HISS predicts that RbTl2Tb3S6 (C2/m) has a magnetic moment per atom of 1.50 Bohr magnetons per atom. DFT-PBEsol gives the (100) surface of Gd2CuO4 (I4/mmm) (3.9 Å film) a magnetic moment per atom of 2.03 Bohr magnetons per atom. DFT-PBEsol predicts that the (11-20) surface of Co2NiCu (R3m) (4.9 Å film) has a magnetic moment per atom of 1.03 Bohr magnetons per atom. DFT-PBEsol gives a (100) film of FePt2Ni (about 9 Å thick, with Mn for the outermost Fe) a magnetic moment per atom of 1.17 Bohr magnetons per atom. DFT-r2SCAN gives the (110) surface of Ti3VCo4 (P4/mmm) (10.4 Å film) (remark: doubtful) a magnetic moment per atom of 0.32 Bohr magnetons per atom. DFT-PBEsol predicts that a tetragonal Rh₅Ni₄(001) slab (I4/mmm, no. 139) (film thickness 7.3 Å) (remark: doubtful) has a magnetic moment per atom of 0.35 Bohr magnetons per atom. vdW-DF2 predicts that Fe2MnGeN (I4/mcm) (remark: not the ground state) has a magnetic moment per atom of 0.17 Bohr magnetons per atom. r2SCAN+rVV10 gives a monoclinic Sr₂Mn₂SnO₈(110) slab (C2/m, no. 12) (film thickness 15.5 Å) a magnetic moment per atom of 0.46 Bohr magnetons per atom. rVV10 gives trigonal MnTe₂ (manganese ditelluride) (P3̄m1, no. 164) a magnetic moment per atom of 1.03 Bohr magnetons per atom. MS1 predicts that the (010) surface of Fe3Si4 (C2/m) (9.0 Å film) has a magnetic moment per atom of 0.77 Bohr magnetons per atom. DFT-PBEsol predicts that a tetragonal Co₂NiCu₂(110) slab (I4mm, no. 107) (film thickness 6.9 Å) has a magnetic moment per atom of 0.81 Bohr magnetons per atom. BEEF-vdW gives CuCo6Pd (Amm2) a magnetic moment per atom of 1.32 Bohr magnetons per atom. DFT-r2SCAN predicts that a monoclinic Sr₂UCu₂S₅(010) slab (C2/m, no. 12) (film thickness 7.8 Å) has a magnetic moment per atom of 0.20 Bohr magnetons per atom. DFT-HSE06 predicts that a tetragonal EuNiGe₃(100) slab (I4mm, no. 107) (film thickness 4.3 Å) has a magnetic moment per atom of 1.53 Bohr magnetons per atom. DFT-HSE06 predicts that a tetragonal SrMnPdAs₂(100) slab (I4̄m2, no. 119) (film thickness 6.2 Å) has a magnetic moment per atom of 0.80 Bohr magnetons per atom. DFT-r2SCAN gives a tetragonal Ti₂RuNi₂Al₅(110) slab (P4/mmm, no. 123) (film thickness 4.1 Å) a magnetic moment per atom of 0.21 Bohr magnetons per atom.